{"formula": "Pd5RhTe4", "sg": "P1, No. 1", "xc": "r²SCAN", "modulus of elasticity in shear [GPa]": 32, "modulus of elasticity [GPa]": 86}
{"formula": "In4Se5S", "sg": "I-4m2, No. 119", "xc": "r²SCAN", "modulus of elasticity in shear [GPa]": 17, "modulus of elasticity [GPa]": 47}